Simulation summary

β-Si3N4(0001) termination carrying 6.0 NH2 + 6.0 NH per nm², surface N atom (bonded to 2 H and Si, and to B of the adsorbate; donating 2 H bonds to N; 0.1 Å below the adsorbate-free surface's top heavy atom) beside intact adsorbed BCl3, θ = 0.67 nm⁻²
functional: r²SCAN+rVV10
min. N-H bond distance: 1.03 Å
d_max(N–H): 1.04 Å
N-Si bond distance: 1.83 Å
surface–adsorbate N–B bond length: 1.57 Å
closest H···N contact among donated hydrogen bonds: 1.85 Å

AlN(0001), with NH2 on three in four of the top Al atoms and NH3 on the rest, surface N atom (bonded to 2 H and Al; accepting 3 H bonds from N, donating an H bond to N; level with the adsorbate-free surface's top heavy atom) beside reacted HF (split into F (on Al) and H (on N)), coverage 1.00 per nm²
functional: r²SCAN+rVV10
remark: the slab has an unscreened polarization field; other products may be lower
min. N-H bond distance: 1.01 Å
d_max(N–H): 1.02 Å
N-Al bond distance: 1.85 Å
length of the hydrogen bond donated to nitrogen, measured between H and the acceptor: 2.23 Å
shortest H···acceptor distance among hydrogen bonds accepted from N: 2.07 Å

silanol-terminated SiO2 (α-cristobalite, (101) face) with 4.9 single ≡Si–OH sites per nm², N atom (in Cl2H2NSi; bonded to 2 H and Si; accepting an H bond from O, donating an H bond to O) of the adsorbed product of the step O-SiCl3* + NH3 → O-SiCl2(NH2)* + HCl (earlier: SiCl4 binds at O-H and loses Cl as HCl), θ = 0.61 nm⁻²
functional: r²SCAN+rVV10
remark: the product may have lower forms
min. N-H bond distance: 1.01 Å
d_max(N–H): 1.02 Å
N-Si bond distance: 1.71 Å
H···A distance as acceptor A in O–H···A: 1.84 Å
length of the hydrogen bond donated to oxygen, measured between H and the acceptor: 2.17 Å
height h above the top non-H atom of the adsorbate-free slab: 1.5 Å